Calculations on MgAl2Se4 (magnesium aluminum selenide) [R-3m] with r2SCAN+rVV10 yield a mean CLTE (1000 K) of 9.6 ppm/K and a mean CLTE (1300 K) of 9.7 ppm/K.
Calculations on FeAl2O4 (iron aluminum oxide) [I41/amd] with r2SCAN+U and HSE06 yield a highest polar longitudinal optical phonon frequency of 823 cm^-1.